Computed values

rev-vdW-DF2 predicts that a two-dimensional (2D) nanosheet of SnS2 has an E_vac − E_CBM of 5.4 eV.
DFT-LDA gives a sheet of Ga2TeSe (remark: doubtful) an E_vac − E_CBM of 4.0 eV.
HSE06@PBE predicts that a two-dimensional (2D) nanosheet of GeSSe (remark: doubtful) has an E_vac − E_CBM of 5.7 eV.
GGA-PBE gives a sheet of WPI (on the lattice of WPBr) (remark: doubtful) an E_vac − E_CBM of 5.5 eV.
GGA-PBE gives a two-dimensional (2D) nanosheet of Sn3S4Se2 an E_vac − E_CBM of 5.1 eV.
rev-vdW-DF2 gives a sheet of SiP an E_vac − E_CBM of 4.1 eV.
HSE gives a two-dimensional (2D) nanosheet of MoSeTe (remark: doubtful) an E_vac − E_CBM of 4.0 eV.
GGA-PBE predicts that a two-dimensional (2D) nanosheet of GeI2 has an E_vac − E_CBM of 4.0 eV.
HSE06@PBE predicts that a sheet of WMoSe4 (+2.4% biaxial strain in its plane) (remark: doubtful: the step to a band edge, which was taken from another method's bands, may not hold here) has an E_vac − E_CBM of 3.6 eV.
GGA-PBE predicts that a two-dimensional (2D) nanosheet of InS has an E_vac − E_CBM of 4.7 eV.
HSE predicts that a two-dimensional (2D) nanosheet of BaSb2Te4 has an E_vac − E_CBM of 4.3 eV.
HSE gives a two-dimensional (2D) nanosheet of ordered Cd0.5Zn0.5Cl2 (at the lattice parameters of MgZnCl4) an E_vac − E_CBM of 2.8 eV.
WC gives a two-dimensional (2D) nanosheet of GaTe an E_vac − E_CBM of 3.8 eV.
MS2 gives a two-dimensional (2D) nanosheet of BiSb3Se6 an E_vac − E_CBM of 4.9 eV.
rSCAN gives a two-dimensional (2D) nanosheet of PtSnS4 an E_vac − E_CBM of 4.9 eV.
r²SCAN predicts that a two-dimensional (2D) nanosheet of ordered GaSe0.25S0.75 (uniaxial ΔL/L0 = +0.8% along the in-plane direction orthogonal to a shortest lattice vector) (remark: doubtful) has an E_vac − E_CBM of 3.7 eV.